DFT results

Compound & Symmetry & Case & Functional & Remark & Result \\
\hline
reaction Rh(CH2CHCHCH2)Cp(g) + 47/6 O3(g) → Rh(s) + 9 CO2(g) + 11/2 H2O(g) & - & - & ωB97M-V with measured sublimation enthalpies & this method missed its lab check & change in enthalpy on reaction, ΔH, at 298 K -67.20 eV \\
a parallel bilayer of H-WTe2 on SnS2 in AbC AbA stacking & - & sites lettered from the bottom, anions in capitals, strained to a common lattice & DFT (LDA) & not checked against measurements; rough, as the gap is nearly or fully closed & vacuum-aligned VBM (upper-side vacuum) -5.034 eV; conduction band edge E$_c$ relative to the vacuum level on the upper side -4.934 eV \\
4-atom Zn cluster on TiN(111) capped by 1 ML F occupying the N sites of the following layer & - & lowest-energy isomer identified, without surface reaction & r²SCAN+rVV10 & this method missed its lab check; an idealized termination & binding energy per atom relative to isolated adatoms (positive = bound) 0.34 eV; energy to remove one atom from the cluster as an isolated adatom 0.82 eV; E$_{form}$ per atom (vs. bulk metal) 1.23 eV; binding energy per atom relative to free atoms (positive = bound) 0.45 eV; fragmentation energy into adsorbed clusters of 2 and 2 atoms 1.15 eV \\
amorphous SiO$_2$ with a surface OH density of 4.1 nm⁻² & - & band of the symmetric Si-O stretch of O bonded to two Si (mixed with the Si-C stretch of CH2 bonded to C and Si; the lower in wavenumber of 2 such; one mode per cell) at the reacting site after the step O-H* + O-Si(nPr)Cl2* → (O)2Si(nPr)Cl* + HCl (earlier: Si(nPr)Cl3 binds at O-H and loses Cl as HCl), 1.5 nm² surface cell & r²SCAN+rVV10 & not checked against measurements; one small patch, and a learned potential made the glass; the product may have lower forms; less sure, as it couples to atoms that were held & IR intensity per cell with the field normal to the surface 2.3 km/mol \\
BN & F-43m & C migration by the vacancy mechanism, path: the lowest for long-range travel, on N's site, paired with a vacancy of N, charge 0 & DFT (PBEsol) & not checked against measurements & lowest principal value of the elastic dipole difference, saddle point minus orientation-averaged ground state (positive = expansive) -10.9 eV; second-largest eigenvalue of the migration dipole tensor P$_{sad}$ − ⟨P$_{gs}$⟩, ground state averaged over its orientations, positive sign for dilation 5.2 eV; maximum eigenvalue of the elastic dipole difference P$_{saddle}$ − ⟨P$_{gs}$⟩, with ⟨ ⟩ the average over orientations (positive = expansive) 32.9 eV \\
baddeleyite-type HfO$_2$ & - & W substitutional on Hf paired with a Hf-site vacancy (WHf–VHf), M$_{tot}$ = 0 μ_B at q = 0, M$_{tot}$ = 1 μ_B at q = -1 & DD-r²SCAN & one charge is never the lowest (negative U); the carrier changes its orbital on the way; one vibration describes it poorly; the host also self-traps holes; such barriers missed their lab check, and real ones can be far lower & height of the crossing point above the initial-state minimum in the configuration coordinate diagram, hole capture at q = -1 0.55 eV \\
diffusion of the pair of substitutional As and a vacancy on Si sites along the (101) twin boundary in MnP-type NiSi & - & - & DFT (r2SCAN) & not checked against measurements & migration energy along [010] 1.22 eV; migration energy along [$\bar{1}$01] 1.44 eV; lowest activation energy for migration along the boundary minus that in the bulk -0.27 eV; migration barrier in the easiest direction minus the bulk's, plus the segregation energy -0.32 eV \\
Hf at the coincidence interface of Rh(111) with Ti-terminated TiN(111) & - & one solute atom per 1.00 nm², matched at 16:13 surface cells, rotated by 13.9°, TiN strained by -0.4% and -0.4% & DFT (r2SCAN) & this method missed its lab check; an idealized interface, with no sites tried inside the TiN; the conductor would break within itself first & Rice-Wang change in work of separation per solute atom, solute on the Rh fracture surface (negative if embrittling) -0.37 eV; ΔW$_{sep}$ (solute on the Rh fracture surface) -0.06 J/m² \\